DFT results

When tetragonal NbTaO5 (No. 107) is calculated with DFT (PBEsol) (remark: doubtful), the hole effective mass m_h* harmonically averaged over directions is 1.462 m0.